DFT results

crystal  symmetry  functional  remark  top zone-centre optical mode [cm-1]
Zn2Zr3O8  C2/m  rigid-ion Morse (force field)  without LO-TO splitting  801
Au₆CdSb  Pmm2  r2SCAN meta-GGA  without LO-TO splitting  142